Computed values

clean (100)-oriented TiN surface, reaction MoO2Cl2 → MoO2Cl* + Cl* at a full inhibitor layer of butanal (bound by butanal → C4H7O* + ½ H2; 5.6 per nm²), 1.78 nm² cell by optB88-vdW//r²SCAN+rVV10 (remark: not checked against measurements) → ΔE_rxn (separated reactants → adsorbed products) -0.94 eV